| crystal | symmetry | case | theory | result |
|---|---|---|---|---|
| Si3O6I | C2/m | gap: G0W0, wavelength: 589, thickness: 500 | r2SCAN with independent particles and G0W0's gap | absorption coefficient at 589 nm 0.00 per μm; theoretical maximum solar cell efficiency for a film 500 nm thick 0.0 %; ion-clamped dielectric constant within the independent-particle approximation (IPA) 2.17; Abbe number 62.7 |
| orthorhombic Ta2O3Br3 | Pmmm | gap: G0W0, wavelength: 589, thickness: 500 | r2SCAN with independent particles and G0W0's gap | absorption coefficient at 589 nm 0.00 per μm; theoretical maximum solar cell efficiency for a film 500 nm thick 6.3 %; ion-clamped dielectric constant within the independent-particle approximation (IPA) 3.86 |